| Compound | System | Method | Remark | Result |
|---|---|---|---|---|
| Si(100)-(2×1), with one OH and one H on each dimer, and every OH on the same side of the row | reaction O-H* + ZrCp(NMe2)3 → O-Zr(C5H5)(NMe2)2* + HNMe2 (first ligand exchange), 1.18 nm² cell | transition-state theory on r²SCAN+rVV10 | this method missed its lab check on barriers; a barrierless path may exist; the saddle may be that of another motion | log10 of the rate constant of crossing the barrier from an intermediate in s⁻¹, 100 °C 11.7; log10 of the rate constant of crossing the barrier from an intermediate in s⁻¹, 200 °C 11.9; log10 of the rate constant of crossing the barrier from an intermediate in s⁻¹, 300 °C 12.1; log10 of the rate constant of crossing the barrier from an intermediate in s⁻¹, 400 °C 12.1 |
| Ge(111):H (1 H per top Ge) | etch step (*Ge)GeBr3 + HF(g) + H2O(g) → *GeH + GeBr3F(g) + H2O(g) (HF breaking the last Ge-Ge back bond, with H2O as the proton's relay), 1.25 nm² surface cell | transition-state theory on RPBE//r²SCAN+rVV10 | r2SCAN+rVV10 missed its lab check on barriers; a lower path may exist | log base 10 of the per-second reaction rate constant of the adsorbed species at 25 °C -32.2 |
| (101) face of α-cristobalite (SiO2) bearing 4.9 single silanols (≡Si–OH) per square nanometre | reaction O-ZrCl(OH)2* + H2O → O-Zr(OH)3* + HCl (co-reactant's ligand exchange; following O-H* + ZrCl4 → O-ZrCl3* + HCl and then O-ZrCl3* + H2O → O-ZrCl2(OH)* + HCl and then O-ZrCl2(OH)* + H2O → O-ZrCl(OH)2* + HCl; the grafted Zr is bonded to one O and one OH of the surface), 1.63 nm² supercell | transition-state theory on r²SCAN+rVV10 | this method missed its lab check on barriers; the products lie above the transition state; the saddle may be that of another motion | base-10 log of the elementary-step rate constant, in s⁻¹, from the adsorbed initial state at 300 °C 6.1; base-10 log of the elementary-step rate constant, in s⁻¹, from the adsorbed initial state at 400 °C 7.1 |